Simulation summary

With r²SCAN+rVV10, we obtain for the reaction Sc* + TiF4(g) → [1 Ti in Sc's place, with 1 F adsorbed]* + ScF3(g) at a top Sc atom (originally bonded to 5 O) on clean (111) surface of bixbyite Sc2O3 (1.67 nm² surface cell) (remark: not checked against measurements) a calculated reaction energy of the conversion reaction of -0.11 eV.
Calculations on the reaction Mn* + AlCl3(g) → [1 Al in Mn's place, with 1 Cl adsorbed]* + MnCl2(g) at a top Mn atom (originally bonded to 5 O) on MnO (100) surface, no adsorbates (1.35 nm² surface cell) with rev-vdW-DF2//r²SCAN+rVV10 (remark: not checked against measurements) yield a calculated reaction energy of the conversion reaction of -1.13 eV.
Calculations on the reaction Ca* + NbF5(g) → [1 Nb in Ca's place, with 3 F adsorbed]* + CaF2(g) at a top Ca atom (originally bonded to 5 O) on bare CaO(100) (1.37 nm² cell) with ωB97M-V//r²SCAN+rVV10 (remark: not checked against measurements) yield a calculated reaction energy of the conversion reaction of -1.74 eV.
Calculations on the reaction Cr* + TiF4(g) → [1 Ti in Cr's place, with 1 F adsorbed]* + CrF3(g) at a top Cr atom (originally bonded to 5 O) on Cr2O3 (01-12) surface, no adsorbates (1.32 nm² surface cell) with RPBE//r²SCAN+rVV10 (remark: not checked against measurements) yield a calculated reaction energy of the conversion reaction of 0.93 eV.
With rev-vdW-DF2//r²SCAN+rVV10, we obtain for the reaction Si* + WCl6(g) → [1 W in Si's place, with 2 Cl adsorbed]* + SiCl4(g) at a top Si atom (originally bonded to 4 O) on amorphous SiO2 presenting 1.4 free OH per nm² (1.45 nm² surface cell) (remark: not checked against measurements; a state may be metastable; another Si also takes a fifth neighbour, which the equation doesn't show; one patch of a glass that a learned potential made; the site is in a strained three-membered ring; the surface is metastable, as it has a lower form) a calculated reaction energy of the conversion reaction of -1.02 eV.
With ωB97M-V//r²SCAN+rVV10, we obtain for the reaction Zr* + 2 In(CH3)3(g) → [2 In in Zr's place, with 2 CH3 adsorbed]* + Zr(CH3)4(g) at a top Zr atom (originally bonded to 6 O) on bare monoclinic ZrO2(-111) (1.33 nm² cell) (remark: not checked against measurements; a state may be metastable) a calculated reaction energy of the conversion reaction of 2.90 eV.